## aluminium arsenide (AlAs), $\mathrm{V_{As}}$ center, N↑ − N↓ equivalent to 0 μB at q = +3 and 1 μB at q = +2
HISS results
remark: one charge is never the lowest (negative U); this method missed its lab check
(3+/2+) level relative to the valence band maximum: 0.67 eV
(3+/2+) level's depth below the conduction band minimum: 1.71 eV

## CoSi (P213), S trapped at a vacancy of Co, S next to 3 Co and 5 Si, including the vacancy's formation, S taken from H2S with release of H2, removed Co referred to the pure element
r²SCAN+rVV10 on rescaled r²SCAN geometries results
remark: not checked against measurements
energy of solution ΔE$_{sol}$ (ZPE not included): 5.16 eV
ZPE-corrected solution energy (ZPE from r2SCAN): 5.08 eV

## [In(H$_{2}$O)$_{6}$]³⁺ + C$_{3}$H$_{6}$NO$_{2}$⁻ ⇌ [In(C$_{3}$H$_{7}$NO$_{2}$)(OH)(H$_{2}$O)$_{4}$]²⁺ + H$_{2}$O in water, ligand, in any protonation state: L-alaninate
r²SCAN-D4/SMD//B3LYP-D4 with 12 explicit outer waters results
remark: the same calculation in ωB97M-V/SMD missed its lab check; the method's mean absolute error on like measurements is 2.9 log units; a structure keeps a stray imaginary mode
base-10 logarithm of the binding constant K at 25 °C: 9.4

## diffusion of the pair of substitutional Cl and a vacancy on Si sites along the coincidence interface of tetragonal MoSi2(110) with Si-terminated 3C-SiC(111), matched at 4:9 surface cells, rotated by 0.1°, SiC strained by -2% and -2.3%
r2SCAN results
remark: this method missed its lab check; an idealized interface
E$_{m}$ along [-111]: 3.35 eV
migration activation energy in-plane, at right angles to [-111]: 3.35 eV
minimum migration barrier over directions, relative to the bulk value: 1.83 eV
migration barrier in the easiest direction minus the bulk's, plus the segregation energy: -1.45 eV